{"formula": "SiO2 on Si0.75Ge0.25(001) strained to Si", "case": "Si atom (bonded to 2 Si at 2.35 Å and 1 Ge at 2.55 Å; 2.0 Å from the defect's centre; 7.9 Å into the Si0.75Ge0.25 from the interface) at a Si vacancy (charge 0; 8.9 Å into the Si0.75Ge0.25 from the interface) in a stack", "xc": "PBEsol ΔSCF on HSE06 geometries", "remark": "atoms' shifts narrowly missed their lab check; one small model of the interface; the alloy is an ordered stand-in; the frozen core made Si's shifts 12% too large in test molecules", "final-state term of ΔE_B(Si 2p) relative to the same atom in the defect-free model [eV]": -0.45}
{"formula": "amorphous In-Ga-Zn oxide (In:Ga:Zn = 1:3:6)", "case": "O atom (bonded to 1 Ga and 2 Zn; 3.00 Å from the defect) at an O vacancy (charge +2; the missing O was bonded to 1 Ga and 3 Zn; nearest metals Zn at 2.0 Å, Zn at 2.0 Å, Ga at 2.2 Å, Zn at 2.8 Å and Ga at 3.0 Å)", "xc": "r²SCAN", "remark": "not checked against measurements; a learned potential made the glass; includes a lasting rearrangement of the glass; without the cell's charged background, about 0.2 eV higher per unit of positive charge; with the core hole its sign may differ", "O 1s binding energy shift without final-state effects, relative to the O average in the defect-free film [eV]": -0.46, "initial-state O 1s core-level binding energy shift relative to the same atom in the defect-free structure [eV]": 0.09}